orthorhombic PdVB in Cmcm
functional: r2SCAN
lightness (L*): 83
CIELAB a*: 0.00
b*: 4
C*ab: 4

cubic RhNiZrMg in F-43m
functional: r2SCAN
formation energy from the elements: -0.54 eV per atom

orthorhombic UPdTlSe3 in Cmcm
functional: r2SCAN+rVV10 shifted to the HSE06 gap
static index of refraction (electronic only): 4.05
high-frequency relative permittivity: 16.4
refractive index n (λ = 589 nm): 3.26
long-wavelength birefringence: 0.641
birefringence at 589 nm: 0.218
direct-transition absorption onset at α = 1 × 10⁴ cm⁻¹: 0.73 eV

Y2Ir4AlSi3 in P-4m2
functional: r2SCAN
lightness (L*): 76
CIELAB a*: 3
b*: 1
C*ab: 3